Y2RhSi in Amm2 was studied in r2SCAN, where its shear modulus equals 29.3 GPa, its Young's modulus equals 79.3 GPa, its Poisson ratio equals 0.35, its density equals 5.85 g/cm³, its hydrostatic bulk modulus equals 90.0 GPa and its universal anisotropy index equals 0.72. Within r2SCAN, La₅Al₄ in C2/m is found to have a shear modulus of 23.1 GPa, a Young's modulus of 58.7 GPa, a Poisson ratio of 0.27, a density of 5.23 g/cm³, a hydrostatic bulk modulus of 37.5 GPa and a universal anisotropy index of 1.9. MgIrTaO₆ in P4₂nm was studied in r2SCAN, where its shear modulus equals 96.4 GPa, its Young's modulus equals 249 GPa, its Poisson ratio equals 0.29, its density equals 8.22 g/cm³, its hydrostatic bulk modulus equals 200 GPa and its universal anisotropy index equals 1.4. Sc₈CTe₄Se₃ in R3̄m was studied in r2SCAN, where its shear modulus equals 51.6 GPa, its Young's modulus equals 128 GPa, its Poisson ratio equals 0.24, its density equals 5.32 g/cm³, its hydrostatic bulk modulus equals 80.4 GPa and its universal anisotropy index equals 0.25.